First-principles data

Within r2SCAN, Mo6Nb5Ti (0 0 1) in Immm, no. 71 (13.5 Å slab) is found to have an average nearest-neighbor distance of 2.729 Å, a geometric slab thickness excluding atomic radii of 11.26 Å and a shortest interatomic distance d_min of 2.684 Å.
Within r2SCAN+rVV10, a sheet of Pd2SeS3 in Pc (1 layer) is found to have an average nearest-neighbor distance of 2.222 Å, a thickness d from the bottommost to the topmost atom of 5.323 Å, a lattice constant a of 5.506 Å and a length of lattice vector b of 5.619 Å.
A (101) thin film of RuW4V5 (thickness ≈ 9 Å, indexed as {510} in the underlying cubic cell, Cr substituted for the outermost V) was studied in PBEsol, where its average nearest-neighbor distance equals 2.554 Å, its thickness d from the bottommost to the topmost atom equals 8.153 Å and its substituent–host nearest-neighbor distance in the film equals 2.553 Å.
Pd2LuSi (1 0 0) in Pnma, no. 62 (10.7 Å slab) was studied in r2SCAN, where its average nearest-neighbor distance equals 2.542 Å, its geometric slab thickness excluding atomic radii equals 9.387 Å and its shortest interatomic distance d_min equals 2.398 Å.
Al3Nb5 (1 0 1) in I4/mcm, no. 140 (11.3 Å slab) was studied in r2SCAN, where its average nearest-neighbor distance equals 2.670 Å, its geometric slab thickness excluding atomic radii equals 9.760 Å and its shortest interatomic distance d_min equals 2.486 Å.
Within r2SCAN, SnSi3C2Ge2 (1 1 0) in Fmm2, no. 42 (9.8 Å slab) is found to have an average nearest-neighbor distance of 2.049 Å, a geometric slab thickness excluding atomic radii of 9.971 Å and a shortest interatomic distance d_min of 1.822 Å.
Ni2Rh4Ti2B (1 0 1) in I4/mmm, no. 139 (8.8 Å slab) was studied in r2SCAN, where its average nearest-neighbor distance equals 2.110 Å, its geometric slab thickness excluding atomic radii equals 6.682 Å and its shortest interatomic distance d_min equals 1.907 Å.
Within HSE06, a (0 1 0) slab of CdTe (cadmium telluride) in Pbca, no. 61 (9.2 Å slab) is found to have an average nearest-neighbor distance of 2.784 Å, a geometric slab thickness excluding atomic radii of 7.192 Å and a shortest interatomic distance d_min of 2.770 Å.